the gas-phase dissociation MeNHNH2 → N2H3 + CH3, parent molecule: methylhydrazine | PBE0-D3(BJ)//ωB97X-D3(BJ) (remark: not checked against measurements) | D_0: 2.64 eV
gaseous NbO(OH), name: hydroxooxoniobium | ωB97M-V//ωB97X-D3(BJ) (remark: a ground state's spin is unsure) | proportion of Nb 4d character in the extra electron's orbital in the optimised anion structure: 48 % | proportion of Nb 5s character in the extra electron's orbital in the optimised anion structure: 30 % | proportion of O 2p character in the extra electron's orbital in the optimised anion structure: 6 % | added-electron orbital character not attributable to occupied free-atom shells (geometry-optimized anion): 15 % | RMS radius of the excess-electron orbital in the relaxed anion: 1.9 Å
electron-impact fragmentation of WCl4(OH) gas into the positive ion WCl4⁺ and the negative ion OH⁻ | B2GP-PLYP-D3(BJ)//ωB97X-D3(BJ) (remark: not checked against measurements) | thermochemical reaction threshold ΔE(0 K): 9.85 eV
CH3CH2CH2C adsorbed on the Al/Ni termination of NiAl(110) | optB88-vdW//rev-vdW-DF2 (remark: the same calculation in rev-vdW-DF2 missed its lab check) | formation energy relative to CH4(g) and H2(g): 3.18 eV
amorphous InGaZnO4 quenched at 3 K/ps, O atom (bonded to 2 Ga and 1 Zn; 3.15 Å from the defect) at an O vacancy (charge +2; the missing O was bonded to 1 In, 1 Ga and 1 Zn; nearest metals Zn at 2.3 Å, Zn at 2.8 Å, Ga at 3.0 Å, Ga at 3.0 Å and In at 3.2 Å) | DFT-r2SCAN (remark: such values missed their lab check; a learned potential made the glass) | ¹⁷O C_Q: -4.80 MHz | quadrupolar asymmetry parameter η_Q: 0.60
wet-etch step in which aqueous HF2⁻ breaks the Ga-O bond of the Ga2O3 cluster model Ga(OH)F(H2O)-OGa(OH)2(H2O), 3 additional explicit water molecules, 1 M etchant, pathway in which the metal first binds the incoming group | PBE0-D3(BJ)/SMD//B3LYP-D4 (remark: this method missed its lab check; the change with temperature is unreliable; the metal has fewer neighbors than in many solids, so may react far more easily than its film; the metal may hold too few waters; ωB97M-V's barriers on metals are below measured ones; forms with a further bridge, which can be much lower, were left out) | log10 of the per-bond transition state theory rate in s⁻¹ at 80 °C in 1 M etchant: 8.0
ordered Hf0.5Zr0.5O2 in No. 7, pair made of a substitutional Al impurity at the Hf site and a vacant O site, atomically ordered alloy, global-minimum geometry for each charge state q | DD-r2SCAN (remark: not checked against measurements) | ΔV_rel (q = +1, E_F = E_V): -0.5 Å^3 | relaxation volume in charge state +1 with the Fermi level at the conduction band minimum: 1.7 Å^3 | ∂E^f/∂ε_biax, (001) plane, tensile ε > 0, q = +1, E_F = VBM: 39 meV/% | rate of change of formation energy with axial tensile strain, stress applied along [100] only, charge +1, electron chemical potential at the valence band maximum: -11 meV/%
Si-Cl cleavage reaction between the OH⁻ anion and halogen-etched silicon in aqueous media (cluster model: Si(SiH3)3-Cl), microsolvated by 3 additional H2O, c(etchant) = 1 mol/L, direct path without an adduct | DLPNO-CCSD(T)/CBS//B3LYP-D4 plus ωB97M-V/SMD solvation (remark: this method missed its lab check; rough, as its top isn't a saddle) | overall free-energy barrier ΔG‡ (25 °C, largest climb from the reactants or any earlier minimum): 49.0 kJ mol⁻¹ | log10 of the per-bond transition state theory rate in s⁻¹ at 25 °C in 1 M etchant: 4.2
single Ir adatom on clean Ge(100)-p(2×2) with buckled dimers | rev-vdW-DF2 (remark: the same calculation in r2SCAN+rVV10 missed its lab check on barriers; the adatom is metastable, as it's lower once it enters or rearranges the surface; it may sink or react before it hops) | hopping barrier along the easiest diffusion direction: 0.922 eV | second-lowest directional hopping barrier for surface diffusion: 0.999 eV
benzaldehyde adsorbed on Si0.5Ge0.5(100)-(2×1), with one H on each dimer atom, adsorbed without dissociation, 0.82/nm² | r2SCAN+rVV10 (remark: one random arrangement of the alloy; at best metastable, as a reacted form is lower in r2SCAN+rVV10) | net atoms-in-molecules (Bader) charge on the adsorbate: -0.03 e | shift in the local vacuum level above the surface upon adsorption: -0.83 eV
the gas-phase dissociative electron attachment e⁻ + OsO3F → OsO3 + F⁻ | r2SCAN-D4//ωB97X-D3(BJ) (remark: not checked against measurements) | thermochemical reaction threshold ΔE(0 K): -0.19 eV
dissociation step C2(a) → 2 C(a) on CoSi2(110) with an outermost layer of Co and Si atoms | optB88-vdW//rev-vdW-DF2 (remark: not checked against measurements) | ΔE of reaction with adsorbates at infinite separation: 0.66 eV
polar orthorhombic (Pca21) Hf0.5Zr0.5O2 with In on 3.12% of the cation sites and Ta on 3.12% of the cation sites, zero pressure, single Hf15Zr15InTaO64 SQS realization, lowest switching path found with all atoms free to move independently, 32 f.u. | r2SCAN+rVV10 (remark: not checked against measurements) | activation barrier for ferroelectric switching: 56.7 meV per formula unit
the reaction CH2CHC* → CHCHC* + H* on Sc/Si-terminated ScSi(010) (axes c < a < b) | optB88-vdW//rev-vdW-DF2 (remark: not checked against measurements) | ΔE of reaction with adsorbates at infinite separation: -0.26 eV
Al8Mo3 in No. 12, anti-site disordering, chemical long-range order 0.01 on a scale from 0 for random to 1 for ordered | r2SCAN on PBEsol geometries (remark: a cell changed shape, which a film might not allow) | approximate percentage of the projected density of states at E_F on Al atoms: 15 % | approximate percentage of the projected density of states at E_F on Mo atoms: 85 %
wurtzite ZnO alloyed with Ca at 33.3% of the cation sites, zero pressure, one Zn32Ca16O48 SQS | DFT-HSE06 (remark: not checked against measurements) | a lattice parameter: 3.435 Å | lattice constant c: 5.271 Å
gaseous AlH(AsH3)⁻, doublet, rearranged, anion of: (arsine)hydridoaluminium | ωB97X-D3(BJ) | minimum Al-H distance: 1.630 Å | Al–As distance: 2.502 Å
CaSi in No. 63, stoichiometric compound | r2SCAN + transition-state theory with r2SCAN vibrations (remark: this method missed its lab check on diffusion in compounds; uses lower magnetic states in which it wasn't relaxed; a lower path may exist) | Arrhenius activation energy of the c-axis mass-transport diffusion coefficient of Ca (not the tracer coefficient) at 300 °C: 2.67 eV | log10 D_Ca (cm²/s) at 100 °C, ∥ c, net transport, not tracer: -36.9 | log10 D_Ca (cm²/s) at 300 °C, ∥ c, net transport, not tracer: -24.3 | log10 D_Ca (cm²/s) at 400 °C, ∥ c, net transport, not tracer: -20.8 | D_0 of Ca for net transport (not tracer), ∥ c: 0.2 cm²/s | c-axis diffusion activation volume of Ca for net transport, not tracer diffusion: 1.31 atomic volumes
silicon (100) surface in the 2×1 reconstruction with one hydrogen atom bonded to each dimer atom, C atom (in C2H5; bonded to 3 H and C) of reacted C2H4 (turned into C2H5 (with H from the slab, on Si)), 0.85 nm⁻² coverage | r2SCAN on r2SCAN+rVV10 geometries (remark: other products may be lower) | ground-state Bader charge of C: 0.08 e | Bader charge on core-ionised C, counting the hole's positive charge: -1.11 e | adsorbate's uptake of Bader electrons in response to core ionisation (overstates the charge transfer): 0.20
α-quartz SiO2(0001) with 9.7 geminal silanols per nm², surface Si atom (bonded to 3 O, and to C of the adsorbate; 1.0 Å below the adsorbate-free surface's top heavy atom) beside reacted CH2 (turned into CH3O (with OH from the slab, on Si)), coverage 0.70 per nm² | r2SCAN+rVV10 (remark: other products may be lower) | minimum bond distance r_min(Si–O): 1.62 Å | largest bonded Si–O distance: 1.63 Å | Si–C bond length to the adsorbate: 1.87 Å
baddeleyite-type HfO2, vacant Hf site, spin state with total moment 1 μB for defect charge -3 and 0 μB for defect charge -4 | DFT-HSE06 (remark: one charge is never the lowest (negative U); such values missed their lab check) | PL band width W(0 K) for electron capture by the -3 state: 0.60 eV
the gas-phase silylation TiCl4 + SiH2Cl2 → Ti(SiHCl2)Cl3 + HCl | ωB97X-D3(BJ) | Δ‡S at 298 K and 1 bar (singlet PES, referenced to separated reactants): -151.5 J/(mol K) | ZPE correction to the singlet barrier height measured from the isolated reactants: -5.1 kJ mol⁻¹
wurtzite GaN in P63mc, Ga on N's site, charge 0, spin 1, about C3v symmetry, nucleus: N with 4 Ga at 1.93 to 1.97 Å, 3.25 Å from the atom with the most spin, mean of 6 alike | DFT-HSE06 | ¹⁴N principal hyperfine coupling constant (smallest in magnitude): 8.56 MHz | ¹⁴N HFC principal value A_ii (second largest in magnitude): 8.59 MHz | largest-magnitude principal value of the ¹⁴N hyperfine tensor: 14.0 MHz | part of the ¹⁴N hyperfine constant a_iso due to core-electron spin polarization: -1.62 MHz
tetragonal GeO2, vacant O site, global-minimum configuration found for each charge state | DFT-r2SCAN (remark: not checked against measurements) | (+2/0) charge transition level above the VBM: 1.65 eV | ∂(ε(+2/0) − E_VBM)/∂P: -3 meV/GPa | pressure derivative of the (+2/0) level depth below the conduction-band minimum: 55 meV/GPa